{"formula": "single Ti adatom at an A step (with a square microfacet) of Rh(111)", "xc": "transition-state theory on PBEsol", "remark": "the same calculation in r2SCAN+rVV10 missed its lab check on barriers; the prefactor is assumed, and may be tenfold off", "per-path rate constant for interlayer exchange down the step at 25 °C [s⁻¹]": 190000, "per-path rate constant for interlayer exchange down the step at 100 °C [s⁻¹]": 5.3e+06, "per-path rate constant for interlayer exchange down the step at 250 °C [s⁻¹]": 2.4e+08, "per-path rate constant for interlayer exchange down the step at 400 °C [s⁻¹]": 2e+09}